Compound  Space group  Case  Method  Remark  Result
La,Cl-codoped t-ZrO2 (P42/nmc) with 3.12% La on the cation sublattice and 1.56% Cl on the anion sublattice  -  zero pressure, one Zr31LaO63Cl SQS  r²SCAN  the same calculation in r2SCAN+rVV10 missed its lab check; the tetragonal cell has distorted in this method  energy relative to the polar Pca21 phase 37.5 meV per formula unit
fluorinated monoclinic HfO2(-111), with 18.3 F per nm²  -  C atom (bonded to 4 C) of intact adsorbed dicobalt hexacarbonyl tert-butylacetylene, coverage 0.76 per nm²  r2SCAN ΔSCF on r2SCAN+rVV10 geometries  not checked against measurements; the surface is metastable, as it has a lower form; a bond of the surface opens  initial-state part of the C 1s shift (relative to C bonded to 4 C in gaseous CCTBA) 0.79 eV
4H-SiC  -  pair made of a scandium-on-silicon substitution and a beryllium-on-silicon substitution, 4H polytype, charge -2, spin 1/2, on the hexagonal site of Si and the quasi-cubic site of Si, about Cs symmetry, nucleus: C with 2 Si at 1.83 Å, 1 Be at 1.88 Å and 1 Sc at 2.11 Å, with the most spin  DD-PBE0 on HSE06 geometries  -  isotropic ¹³C hyperfine coupling a 64.9 MHz; axial ¹³C hyperfine coupling b (A∥ = a + 2b) 53.7 MHz; net spin on the atom (in its Voronoi cell) 0.570 electrons
a-HfO2 between two W(110) contacts (6.2 extra O/nm²)  -  W atom (bonded to 1 H at 1.89 Å, 1 O at 2.33 Å and 6 W at 2.67 to 3.22 Å; bonded to the added H; in the electrode's outer plane) at H on O's site (1.3 Å outside the electrode's outer plane) in a stack  r2SCAN ΔSCF  atoms' shifts narrowly missed their lab check; one small model of the interface; the stack has a lower, rebuilt form  core-level W 4f binding-energy shift (relative to the same atom without the defect) -0.25 eV
reaction Rh(cod)(Cp)* → Rh(cyclo[CCHCHCHCH])(cod)* + H* on Rh(211) precovered with 7.3 CO per nm²  -  1.78 nm² cell, cod: 1,5-cyclooctadiene  RPBE//rev-vdW-DF2  -  energy of the transition state relative to the gas-phase reactant 3.91 eV; energy of the transition state less that on the clean surface, both relative to the gas 3.25 eV
GaN(0001) at θ(F) = 0.75 ML with respect to top-layer Ga  -  ligand transfer F* + Hacac → acac* + HF, which hands acac to a top Ga atom (originally bonded to 3 N and 3 F), in-plane supercell area: 1.40 nm2  rev-vdW-DF2//r2SCAN+rVV10  not checked against measurements; other bonds change too; the polar slab has an unscreened field  reaction energy (from the most strongly bound state found to the separated products) 1.29 eV
gaseous Ni(CH3CH(CH3)O)(tmeda)Cl  -  tmeda: tetramethylethylenediamine  PBE0-D3(BJ)//ωB97X-D3(BJ)  -  energy of the singlet relative to the triplet 38.8 kJ/mol
O-site N near the a-HfO2/a-InGaZn4O7 interface  -  at a depth of 5.5 Å in amorphous HfO2 from interface 2, 4-fold coordinated by Hf  HSE06  one site in one model; one charge is only metastable; includes a wider rearrangement of the stack; not converged with the cell's size; this method missed its lab check  transition level above valence band of amorphous HfO2 (+2/+1) 2.37 eV; transition level below conduction band of amorphous HfO2 (+2/+1) 3.18 eV; transition level above valence band of amorphous InGaZn4O7 (+1/0) 2.77 eV; transition level below conduction band of amorphous InGaZn4O7 (+1/0) -0.29 eV; transition level above valence band of amorphous HfO2 (+1/0) 2.63 eV; transition level below conduction band of amorphous HfO2 (+1/0) 2.93 eV
Ga-Zn-O in the amorphous phase (Ga:Zn at. ratio 5:1)  -  O atom (neighbours Ga at 1.80 Å (which has 4 O), Ga at 1.83 Å (5 O), Zn at 2.07 Å (4 O)), sample 4, generated by quenching, no defect introduced, smeared by 1 eV, energy axis anchored to the peak position measured for ZnO  r2SCAN with half a core hole  such values missed their lab check; a learned potential made the glass  onset of the O K-edge absorption (where the cross-section reaches 0.25 Mb) 532.62 eV; centroid of the O K-edge absorption (over 528 to 548 eV) 539.39 eV; peak energy of the O K-edge absorption (1st of 5 peaks) 534.4 eV; peak energy of the O K-edge absorption (2nd of 5 peaks) 536.2 eV; peak energy of the O K-edge absorption (3rd of 5 peaks) 538.9 eV; peak energy of the O K-edge absorption (4th of 5 peaks) 540.5 eV
gas-phase ligand exchange between NbI5 and SiCl4 to form NbClI4 and SiCl3I  -  -  ωB97M-V//ωB97X-D3(BJ)  -  Eckart tunneling factor at the highest transition state (100 °C) 1; Eckart tunneling factor at the highest transition state (200 °C) 1; Eckart tunneling factor at the highest transition state (300 °C) 1; Eckart tunneling factor at the highest transition state (400 °C) 1
4-layer GaS stack in AbbA BccB CaaC AccA stacking order  -  sites labeled bottom to top, uppercase for anions and lowercase for cations  HSE06 on r2SCAN+rVV10 geometries  not checked against measurements  valence band maximum relative to the vacuum above (at Γ) -6.279 eV; share of the valence band maximum on layer 1 from the bottom 13 %; share of the valence band maximum on layer 2 from the bottom 37 %; share of the valence band maximum on layer 3 from the bottom 37 %; share of the valence band maximum on layer 4 from the bottom 13 %; conduction band minimum relative to the vacuum above (at M) -3.731 eV
the aqueous cleavage of the Mo-O bond of MoO2(OH)-OMoO2OH (a cluster model of MoO3) by H3PO4  -  2 further explicit waters, etchant at 1 mol/L, an alternative to the lowest path found, a path on which the metal first binds the new group  LC-ωPBE-D3(BJ)/SMD//B3LYP-D4  this method missed its lab check; the metal has fewer neighbors than in many solids, so may react far more easily than its film; the metal may hold too few waters; ωB97M-V's barriers on metals are below measured ones; forms with a further bridge, which can be much lower, were left out  Gibbs energy barrier at 25 °C (largest rise from the reactants or any minimum reached first) 50.1 kJ/mol
cleavage of HCO* into CO* + H* on a D0₂₃ ZrAl3(110) slab terminated by Al  -  -  RPBE//rev-vdW-DF2  the barrier may be too low, as DFT didn't follow the whole path  activation barrier from the adsorbed reactant 1.08 eV
fluorinated m-HfO2(-111), F areal density 18.3 × 10¹⁴ cm⁻²  -  reaction Hf* + F* + CH3OH(g) → Hf(OCH3)* + HF(g) at a top Hf atom (originally bonded to 6 F; already out on the surface, 6.3 Å from its lattice site), rebuilt surface, 1.31 nm² simulation cell  HSE06-D3(BJ)//r2SCAN+rVV10  not checked against measurements; includes a rearrangement of the surface; the surface has many rebuilt forms, and lower ones may exist; the surface is metastable, as it has a lower form  reaction energy of the ligand's uptake 0.07 eV
rhombohedral LaAlO3  -  yttrium-on-aluminum substitution  r2SCAN with HSE06 band edges + a polaron self-interaction correction  r2SCAN misplaces the host's 4f levels; less sure for a partly filled d or f shell; the host's gap may be too narrow  transition level above valence band (+1/0) 0.68 eV; transition level below conduction band (+1/0) 4.64 eV
the reaction SiH3CH3* → SiH2CH3* + H* on Si-terminated TaSi2(10-12) precovered with 6.5 I per nm²  -  1.53 nm² cell  r2SCAN+rVV10//rev-vdW-DF2  the same calculation in rev-vdW-DF2 missed its lab check on clean surfaces' barriers; an adsorbed state may be short-lived; the surface itself rearranges; the barrier may be far too high, as the path may not begin at the reactant's lowest pose; the layer rearranges into a higher form than its reference, and a lower one may exist; the search may have missed a lower arrangement of the layer; the barrier may be far too high, as the top wasn't joined to the reactant; getting through the layer probably has a higher barrier; no saddle, as the path falls straight to the products  energy of the proposed path's top above the separately adsorbed products 0.70 eV
amorphous Hf2Si2O5N2  -  reaction Hf-O + HCl → Hf-Cl + H-O of one molecule with one Hf-O bond, at one 2.04 Å bond picked for a low transition state, with the attacked Hf bonded to 2 N and 3 O, and the leaving O to 3 Hf at angles of 100° and 143° to the bond  r2SCAN+rVV10  this method missed its lab check on reaction energies; a learned potential made the glass; the search is unsure in glasses with a metal; the molecule splits at another bond first; the attacked bond doesn't fully break  free energy of reaction (each gas at 1 bar, 25 °C) -0.59 eV; free energy of reaction (each gas at 1 bar, 400 °C) -0.04 eV; free energy of reaction (each gas at 1 bar, 900 °C) 0.66 eV
superlattice built from repeated rutile TiO2/GeO2 (101) bilayers  -  2 cation planes alternating with 2, zero external stress, symmetry P21/c, a, b, c directions of undistorted rutile  LDA  the same calculation in PBEsol on the r2SCAN+rVV10 structure missed its lab check  optical permittivity along a 5.51; optical permittivity along b 5.66; optical permittivity along c 6.24
AlN(0001) with H2O adsorbed on a quarter of the first-layer Al atoms and OH on all the others  -  F atom (no bond to the surface; accepting 3 H bonds from O) of reacted HF (split into F (with no bond to the surface) and H (on O)), surface coverage 1.00 nm⁻²  PBEsol ΔSCF on r2SCAN+rVV10 geometries  not checked against measurements; the slab has an unscreened polarization field; the surface is metastable, as it has a lower form; other products may be lower  core-level F 1s binding-energy shift (relative to F bonded to H in gaseous HF) -5.01 eV
NbAl3  I4/mmm  D022 structure, in biaxial tension in (001), equal strains in the plane, free along its normal  r²SCAN  -  volume change (at 12% biaxial strain) 18.9 %; volume change (at 14% biaxial strain) 20.8 %; volume change (at 16% biaxial strain) 21.1 %
Co(0001) (clean surface)  -  C atom (bonded to H, 2 C and Ru; one of 5 alike) of intact adsorbed RuCp2, surface coverage 1.19 nm⁻²  RPBE ΔSCF on r2SCAN+rVV10 geometries  its lab check passed, but had no case like this; partly dissociated, with a bond stretched by over 18%; at best metastable, as a reacted form is lower  core-level C 1s binding energy (from the Fermi level, calibrated to one measured line) 284.67 eV
reaction Ru(cod)(CO)3* → Ru(CO)3* + cod* on Ru(0001) precovered with 7.5 CO per nm²  -  1.59 nm² cell, cod: 1,5-cyclooctadiene  harmonic transition-state theory on rev-vdW-DF2  this method missed its lab check on clean surfaces' barriers; only an estimate, as no saddle converged; may be too fast, as any rise to the separated fragments isn't counted  log10 of the reaction probability per collision from the gas (300 °C, if the layer doesn't block it) 0.0
amorphous In-Ga oxide (In:Ga = 2:1)  -  Ga atom (bonded to 4 O; 3.47 Å from the defect) at an O vacancy (charge +2; the missing O was bonded to 4 In; nearest metals In at 1.8 Å, In at 2.3 Å, In at 2.5 Å, In at 2.8 Å and Ga at 3.5 Å)  LAK on r2SCAN geometries  such values missed their lab check; a learned potential made the glass; includes a lasting rearrangement of the glass  quadrupole coupling C_Q of ⁷¹Ga -10.2 MHz
amorphous WO3  -  reaction W-O + H2 → W-H + H-O of one molecule with one W-O bond, mean over 3 typical bonds  r2SCAN on r2SCAN+rVV10 geometries  the same calculation in r2SCAN+rVV10 missed its lab check on reaction energies; a learned potential made the glass; its cells are open ones, with large voids; the search is unsure in glasses with a metal; reducing the cations instead may be far more favourable; at some sites the attacked bond doesn't fully break  reaction energy (from the free gas and the empty glass, negative if favourable) 0.85 eV
β-Ga2O3  No. 12  cerium-on-gallium substitution, octahedral Ga site, +1 charge state, free-carrier scattering neglected, directionally averaged  r2SCAN + T-matrix and Boltzmann transport  this method missed its lab check on dopants that give free carriers; the defect's scattering is probably a little low  lattice thermal conductivity at 300 K (1e17 defects/cm³) 18.7 W/(m K); lattice thermal conductivity at 300 K (1e18 defects/cm³) 18.6 W/(m K); lattice thermal conductivity at 300 K (1e19 defects/cm³) 17.5 W/(m K); lattice thermal conductivity at 300 K (1e20 defects/cm³) 13.0 W/(m K); lattice thermal conductivity at 300 K (1e21 defects/cm³) 6.36 W/(m K)
O1 Zn1  -  cobalt-on-zinc substitution, uncharged, 3 unpaired electrons per defect, mean over crystal directions  HSE06 (partly with r2SCAN force constants) + T-matrix and Boltzmann transport  the same calculation in r2SCAN missed its lab check; leaves out scattering by the defect's spin or reorientation; the change in the bonds probably reaches beyond the atoms calculated  lattice thermal conductivity at 300 K (1e17 defects/cm³) 54.2 W/(m K); lattice thermal conductivity at 300 K (1e18 defects/cm³) 54.1 W/(m K); lattice thermal conductivity at 300 K (1e19 defects/cm³) 54.1 W/(m K); lattice thermal conductivity at 300 K (1e20 defects/cm³) 53.8 W/(m K); lattice thermal conductivity at 300 K (1e21 defects/cm³) 51.2 W/(m K)
B diffusion along the Σ3(112)[1-10] symmetric tilt GB in bcc W  -  -  r²SCAN  this method missed its lab check  activation energy including any defect formation (along [1-10]) 2.52 eV; activation energy including any defect formation (along [11-1]) 2.85 eV; activation energy in the easiest direction minus the bulk's 0.83 eV; activation energy in the easiest direction minus the bulk's, plus the segregation energy -0.87 eV
tausonite (SrTiO3)  -  niobium-on-strontium substitution  HSE06  less sure for a partly filled d or f shell; the host's gap is unsure  transition level above valence band (+3/+2) 2.76 eV; transition level below conduction band (+3/+2) 0.57 eV; transition level above valence band (+2/+1) 3.31 eV; transition level below conduction band (+2/+1) 0.02 eV
In-Zn-O in the amorphous phase (In:Zn at. ratio 1:2)  -  In atom (bonded to 6 O; 4.00 Å from the defect) at an O vacancy holding one H (charge +1; as H on metal; the missing O was bonded to 2 In and 2 Zn; nearest metals Zn at 1.9 Å, In at 2.1 Å, In at 2.2 Å, Zn at 2.7 Å and Zn at 3.4 Å)  r²SCAN  not checked against measurements; a learned potential made the glass; includes a lasting rearrangement of the glass; without the cell's charged background, about 0.2 eV higher per unit of positive charge; with the core hole its sign may differ  initial-state In 1s binding-energy shift (relative to its element's mean in the defect-free film) -0.38 eV; initial-state In 1s binding-energy shift (relative to the same atom without the defect) -0.03 eV
α-cristobalite SiO2 cut along the (101) plane and hydroxylated to 4.9 Q³ Si–OH groups per nm²  -  etch step (*O)SnF3 + HF(g) → *OH + SnF4(g) (HF breaking the last Sn-O back bond; once the site has reacted with 2 HF; Sn in place of the reacting Si atom; the site also has a dative bond to *OH), lateral cell size: 1.63 nm²  transition-state theory on HSE06-D3(BJ)//r2SCAN+rVV10 with a ωB97M-V cluster correction  r2SCAN+rVV10 missed its lab check on barriers; the products lie above the transition state; this method's largest rise lies between other states  log10 of the rate of crossing the barrier in s⁻¹ (from the gas at 1 Torr, per free site, 25 °C) -2.5; log10 of the rate of crossing the barrier in s⁻¹ (from the gas at 1 Torr, per free site, 250 °C) -0.4; log10 of the rate of crossing the barrier in s⁻¹ (from the gas at 1 Torr, per free site, 600 °C) 0.7; log10 of the rate constant of crossing the barrier in s⁻¹ (from the adsorbed state, 25 °C) -1.7; log10 of the rate constant of crossing the barrier in s⁻¹ (from the adsorbed state, 250 °C) 4.4; log10 of the rate constant of crossing the barrier in s⁻¹ (from the adsorbed state, 600 °C) 7.7
hydroxylated rutile SnO2(110), with 4.7 terminal OH and 4.7 bridging OH per nm²  -  etch step *Sn + *OH + HF(g) + HF(g) → *Sn-F + HF(g) + H2O(g) (HF turning OH into H2O, with a second HF as the proton's relay), lateral cell size: 1.29 nm²  rev-vdW-DF2//r2SCAN+rVV10  not checked against measurements; sensitive to the slab's thickness  activation barrier (from the adsorbed state) 0.77 eV; transition-state energy (relative to the separated reactants) -0.37 eV; reverse barrier (from the adsorbed products) 0.92 eV; overall barrier (largest rise from any state to a later one, desorption included) 1.11 eV
C1 N1 Ti2  No. 141  vacancy-assisted germanium migration, ordered alloy, substitutional on the Ti site, paired with a Ti vacancy  r²SCAN  -  Bader charge of Ge (in the lowest state) 1.69 e; magnetic moment of Ge (in the lowest state) 0 μB; relaxation volume (in the lowest state) -0.5 Å³; shortest Ge-C distance (in the lowest state) 1.98 Å; shortest Ge-N distance (in the lowest state) 2.16 Å